Calculated properties

crystal & symmetry & system & theory & root-mean-square displacement of Sb along one axis at 298 K by r2SCAN with dispersion forces [Å] \\
\hline
PbSbO₂I & Cmcm & element: Sb & r2SCAN+rVV10, harmonic & 0.090 \\